Calculations on HgZnS₂ (space group R3m) with QSGW with the vertex yield a band gap by QSGW with the vertex of 1.73 eV and a least direct gap by QSGW with the vertex of 1.73 eV.